{"formula": "NbWS4", "sg": "Cm", "case": "+2.4% biaxial strain in the (100) plane", "xc": "PBEsol+SOC", "density of electronic states g(E) within roughly 0.2 eV on either side of the Fermi level [states/eV per atom]": 0.432}
{"formula": "orthorhombic SnGeSi2S8", "sg": "Imm2", "xc": "DFT (PBE)", "calculated bandgap [eV]": 0.00}
{"formula": "orthorhombic SrHfMo2P6", "sg": "Pma2", "case": "(001) in-plane biaxial strain of +0.5%", "xc": "PET-OMAD-S (machine-learned potential)", "strain energy [meV atom⁻¹]": 0.591, "mean in-plane stress (negative in compression) [GPa]": 1.094}
{"formula": "tetragonal Sr2ZrTiO6", "sg": "P4/mmm", "case": "external pressure of 2 GPa", "xc": "DFT (PBE)", "calculated lowest direct bandgap [eV]": 2.149}